formula; system; functional; remark; result
free-standing TiO2 in the rutile structure (P42/mnm, (110) slab, thickness = 6 cation layers); 2×1 cell, bare, doped with 2 Al for Ti and 1 O vacancy per 38 Å² cell, dopants in the outermost cation layer; r2SCAN on r2SCAN+rVV10 geometries; not checked against measurements; "solution energy (taking up corundum and giving off rutile TiO2) 0.850 eV per Al; change in vacuum-level discontinuity on dopant incorporation (surface near the dopants minus remote surface) -0.40 eV"
free-standing (111) slab of monoclinic (P21/c) ZrO2 with 6 cation layers; bare, doped with 1 Al for Zr and 1 interstitial H per 49 Å² cell, dopants in the middle layers; PBEsol on r2SCAN+rVV10 geometries; not checked against measurements; "dissolution energy of aluminium from α-alumina and H2O, with monoclinic ZrO2 as by-product 1.010 eV per Al; size of the change in the vacuum-level discontinuity caused by doping 0.16 eV"